Computed values

Crystal  Case  Method  Remark  Result
regular Si-N bond near the interface of nitrided SiO2 on 4H-SiC(11-20)  0.8 Å into the 4H-SiC from interface 1, total charge 0, reaction: Si-N + H2 → Si-H + H-N  HSE06 + transition-state theory with a kT/h prefactor  one path at one site in one model; not checked against measurements  log10 of the ZPE-corrected forward rate constant in s⁻¹ at 125 °C -13.6; log10 of the ZPE-corrected forward rate constant in s⁻¹ at 400 °C -2.5; zero-point-corrected log10 of the reverse reaction rate in s⁻¹ at 125 °C 2.1; zero-point-corrected log10 of the reverse reaction rate in s⁻¹ at 400 °C 6.8
ZrO2 in the tetragonal P42/nmc structure with Y replacing 6.25% of the cations, charge-balanced by vacancies on 1.56% of the O sites  epitaxially strained to the (001) plane of the polar phase at -2% biaxial strain, in its own lowest-energy orientation, single Zr30Y2O63 SQS  r2SCAN+rVV10  -  effective coordination number of yttrium 7.7; mean bond length at Y sites 2.302 Å; effective coordination number of zirconium 6.9; mean bond length at Zr sites 2.150 Å; effective coordination number of oxygen 3.5; mean bond length at O sites 2.159 Å
aqueous oxidation of the Si-Si bond of Si(OSiH3)(SiH3)(OH)-SiH3 (a cluster model of silicon with oxygen) by peracetic acid  3 extra explicit H2O, [etchant] = 1 M, multistep oxidation pathway  PBE0-D3(BJ)/SMD//B3LYP-D4  this method missed its lab check; the change with temperature is unreliable  log10(k_Eyring/s⁻¹) per bond at 80 °C with 1 mol/L etchant 0.6
beta-SiC  substitutional B on the Si site, 3C polytype, charge 0, spin 1/2, about C3v symmetry, nucleus: Si with 4 C at 1.89 Å, 3.47 Å from the atom with the most spin, mean of 3 alike  DD-PBE0 on HSE06 geometries  the isotropic part lacks core polarization  isotropic HFCC of ²⁹Si 2.93 MHz; ²⁹Si anisotropic hyperfine parameter b (with A∥ = a + 2b) -0.30 MHz